According to PBEsol on rescaled r2SCAN geometries, the B–vacancy complex in cubic gold (Au) (Fm-3m, no. 225) (vacancies in thermal equilibrium, B<sub>2</sub>H<sub>6</sub> and H<sub>2</sub> partial pressures of 1 bar each, neglecting compound formation) (remark: not checked against measurements) has a log10 of the boron solubility (atoms per host atom) at 100 °C of -20.5, a log10 of the boron solubility (atoms per host atom) at 400 °C of -8.6 and a log10 of the boron solubility (atoms per host atom) at 800 °C of -3.0. At the PBEsol on rescaled r2SCAN geometries level, interstitial B in Ru2Al3 (I4/mmm) (under 1 bar each of B2H6 and H2, if no compound forms) (remark: not checked against measurements; beyond the dilute limit, so only a formal value) shows a log10 of the boron solubility (atoms per host atom) at 400 °C of -1.3 and a log10 of the boron solubility (atoms per host atom) at 800 °C of 1.0.